First-principles data

## VAgO3 in Cmcm, orthorhombic
r2SCAN meta-GGA results
net magnetic moment: 0.0 μB per atom

## WHf11Y12N24 in P-3m1, trigonal
r2SCAN meta-GGA results
remark: the magnetic order is undecided
net magnetic moment: 0.0 μB per atom

## CdCa4Li10Si5S20 in I222, orthorhombic
r2SCAN+rVV10 results
net magnetic moment: 0.0 μB per atom

## SrLaInSeS3 in Pnma
r2SCAN+rVV10 results
net magnetic moment: 0.0 μB per atom

## Co5Ni3 in Cmmm
r2SCAN meta-GGA results
net magnetic moment: 1.4 μB per atom

## PdPtHgPb in Cmcm
r2SCAN meta-GGA results
net magnetic moment: 0.0 μB per atom

## Sr2CoNbO6 in Fm-3m
r2SCAN+U results
net magnetic moment: 0.0 μB per atom

## NaBa2YTi4O12 in P2/c
HSE06 hybrid DFT results
net magnetic moment: 0.0 μB per atom